Simulation summary

Q: What does DFT-PBEsol give for Rh-site W in L12 TaRh3 (1 in every 24 substituted)?
A: The substitution energy E_sub is 1.24 eV.

Task: estimate the DFT-PBEsol result for a neutral La vacancy (next to 1 Ag, 4 Al and 9 La) in La4AgAl (P4/mmm) (24-atom cell, from the pure elements).
Answer: formation enthalpy 0.84 eV

Q: What does DFT-r2SCAN give for Sn-site Fe in chalcopyrite zinc tin antimonide (1 in every 8 substituted)?
A: The unit-cell edge length a is 6.280 Å, the cell length c is 12.56 Å, the ⟨d⟩ from the doped site to its 4 NNs is 2.623 Å and the change in average atomic volume is -1.855 %.

Q: What does DFT-HSE06 give for the GaAl4N2P3(100) surface (I-4m2, No. 119) (film thickness 3.6 Å) (remark: doubtful: it includes the strain energy of another functional's geometry)?
A: The γ_surf is 0.71 J/m2.

Task: estimate the r2SCAN+SOC result for Sr substituting for La in La4Rh (I41/amd) (1 in 24).
Answer: N(E) within ~0.4 eV of E_F 1.153 states/eV per atom

Q: What does DFT-HSE06 give for the Hf5Zr2N2(010) surface (C2/m, No. 12) (film thickness 8.8 Å)?
A: The N(E) within ~0.2 eV of E_F is 0.510 states/eV per atom.

Task: estimate the DFT-r2SCAN result for Sc4CuAu3Ga4 (Pm).
Answer: average distance between Cu and its 10 nearest neighbours 2.805 Å and average distance between Au and its 10 nearest neighbours 2.855 Å

Task: estimate the DFT (LDA) result for S substituting for O in La3GaO (R-3m) (1 in 7).
Answer: N(E) within ~0.4 eV of E_F 0.631 states/eV per atom

Task: estimate the MACE-MPA-0 (machine-learned potential) result for Pd substituting for W in WGe2 (I4/mmm) (1 in 9).
Answer: substitution energy E_sub 0.13 eV

Task: estimate the DFT-HSE06 result for the CdAlSbS(11-20) surface (R3m, No. 160) (film thickness 8.5 Å).
Answer: electron affinity 3.61 eV

Task: estimate the PET-OMat-S (machine-learned potential) result for Al-site Sc (6-fold site) in Cu2Al3 (P-3m1, No. 164) (1 in every 27 substituted).
Answer: substitution energy E_sub 0.01 eV

Task: estimate the DFT-PBEsol result for Rb3HCl2 (P-3m1, No. 164).
Answer: C33 22.46 GPa, C44 11.28 GPa, ν_VRH 0.266, aggregate compressional wave velocity V_P 2.969 km s⁻¹, transverse elastic wave velocity in the polycrystal 1.675 km s⁻¹ and Debye temperature derived from elastic moduli 174.2 K

Task: estimate the DFT-HSE06 result for MgCd3Zn2Te6 (Cm).
Answer: calculated band-gap energy 1.82 eV

Q: What does DFT (LDA) give for a sheet of Sb4STe5 (C2/m) (1 layer)?
A: The calculated smallest direct gap is 0.783 eV.

Q: What does DFT-r2SCAN give for Pb substituting for Ag in AgAlTe2 (I-42d) (1 in 8)?
A: The substitution energy E_sub is 1.82 eV.

Task: estimate the DFT-r2SCAN result for Sc-site Sn (site 4 of 4) in YSc4AlN6 (Pm, No. 6) (1 in every 16 substituted).
Answer: unit-cell edge length a 4.555 Å, b lattice parameter 4.555 Å, cell length c 7.073 Å, ⟨d⟩ from the doped site to its 6 NNs 2.253 Å and change in average atomic volume 0.075 %

Q: What does SevenNet-0 (machine-learned potential) give for TaW8 (I4/mmm, No. 139)?
A: The average volume per atom is 16.4 A^3/atom.

Task: estimate the PET-MAD-S 1.6 (machine-learned potential) result for Ba2Sc2Au2Te3Se3 (Pm, No. 6).
Answer: formation energy -1.44 eV/atom

Task: estimate the MS-B86bl result for the hafnium nitride(10-10) surface (P63/mmc, No. 194) (film thickness 8.1 Å) (remark: doubtful).
Answer: N(E) within ~0.2 eV of E_F 0.331 states/eV per atom

Q: What does GAM give for a neutral Sb interstitial in Ti5In2Sb (I4/mmm) (32-atom cell)?
A: The N(E) within ~0.4 eV of E_F is 0.932 states/eV per atom.

Task: estimate the DFT-r2SCAN result for the Ti7Mn2(110) surface (C2/m, No. 12) (film thickness 11.5 Å).
Answer: γ_surf 2.31 J/m2

Task: estimate the r2SCAN+rVV10 result for Ru-site Fe in MgRu2Ge2 (P4/mbm, No. 127) (1 in every 12 substituted).
Answer: N(E) within ~0.4 eV of E_F 0.370 states/eV per atom

Q: What does DFT-PBEsol give for a neutral Cd vacancy (site 2 of 8) in Cd8Se5Te3 (P3m1) (48-atom cell) (remark: doubtful)?
A: The total magnetic moment per cell is 0.261 Bohr magnetons and the maximum local spin moment is 0.060 Bohr magnetons.

Q: What does DFT-r2SCAN give for the Ru2PtAl3(010) surface (Cmmm, No. 65) (film thickness 12.6 Å)?
A: The electron work function is 4.81 eV.

Q: What does optB88-vdW give for O-site As (next to 1 Cu) in dicalcium cuprate (Immm, No. 71) (1 in every 15 substituted)?
A: The N(E) within ~0.4 eV of E_F is 0.238 states/eV per atom.

Q: What does r2SCAN+rVV10 give for Sr substituting for Ca in CaNi3Si2 (P6/mmm) (1 in 6)?
A: The substitution energy E_sub is 0.66 eV.

Task: estimate the DFT-r2SCAN result for the MnGaB(110) surface (Cmmm, No. 65) (film thickness 5.5 Å).
Answer: magnetic moment 0.51 μB per atom

Q: What does DFT-PBEsol give for the Np2NSb(11-20) surface (R-3m, No. 166) (film thickness 8.3 Å)?
A: The magnetic moment is 1.99 μB per atom.

Q: What does r2SCAN+rVV10 give for a neutral Cl monovacancy (site 2 of 2) in Cs2NiCl5 (I4mm, No. 107) (32-atom supercell)?
A: The total magnetic moment per cell is 5 Bohr magnetons and the maximum local spin moment is 1.578 Bohr magnetons.

Q: What does DFT-r2SCAN give for the neutral Sn self-interstitial in SnGe6Si (R3m, No. 160) (32-atom supercell)?
A: The largest displacement of a host atom is 2.383 Å.

Task: estimate the PET-OMat-S (machine-learned potential) result for Ag8Zn2Ga (C2/m).
Answer: average volume per atom 17.2 A^3/atom

Q: What does DFT-HSE06 give for the (001) surface of Ca3InN3 (Cmcm) (7.5 Å film)?
A: The electron affinity is 2.86 eV.